Simulation summary

Q: What does r2SCAN+rVV10 give for the reaction La-O + H2 → La-H + H-O of one molecule with one La-O bond in non-crystalline La2Si2O7 (at one 2.36 Å bond picked for a low transition state and for a low product, with the attacked La bonded to 7 O, and the leaving O to 3 La at angles of 109° and 110° to the bond, with the molecule beside it, before it reacts) (remark: a learned potential made the glass)?
A: The Bader charge on the attacked La atom is 2.18 e, the Bader charge q(O) of the leaving atom is -1.32 e, the Bader charge of the molecule-derived attacking H is -0.06 e and the transferred-H Bader charge is 0.04 e.

Task: estimate the r2SCAN meta-GGA result for an O atom (bonded to 1 In and 3 Zn; to 4 Zn without the defect; 2.26 Å from the defect) at an O vacancy (charge +2; the missing O was bonded to 2 In and 1 Zn; nearest metals In at 2.1 Å, Zn at 2.2 Å, In at 2.3 Å, Zn at 2.6 Å and Zn at 3.2 Å) in amorphous In-Zn-O with In:Zn = 1:2 (remark: such values missed their lab check; a learned potential made the glass).
Answer: ¹⁷O C_Q -2.20 MHz and quadrupolar asymmetry parameter ηQ 0.71

Task: estimate the r2SCAN meta-GGA result for an In atom (neighbours O at 2.16, 2.22, 2.27, 2.32 and 2.49 Å; H at 1.78 Å; nearest metal Zn at 3.15 Å; 1.78 Å from the defect) at two interstitial H from a split H2 (charge 0; as one H on metal and a hydroxyl; the metals nearest to either H are In at 1.8 Å, In at 2.6 Å, In at 2.6 Å, In at 2.6 Å and In at 2.7 Å) in amorphous 4:1:1 indium-gallium-zinc oxide (remark: such values missed their lab check, which had only other elements; a learned potential made the glass).
Answer: indium-115 quadrupolar coupling C_Q -352 MHz and quadrupolar asymmetry parameter ηQ 0.35

Task: estimate the r2SCAN+rVV10 result for indium and yttrium co-doped zinc blende AlN, 8.33 at.% In and 8.33 at.% Y on the cation sublattice (no applied stress, one SQS realization with cell contents Al40In4Y4N48).
Answer: CN_eff(Al) 4.0, mean bond distance of Al to its bonded neighbours 1.904 angstrom, CN_eff(Y) 4.0, mean bond distance of Y to its bonded neighbours 2.190 angstrom, CN_eff(In) 4.0 and mean bond distance of In to its bonded neighbours 2.131 angstrom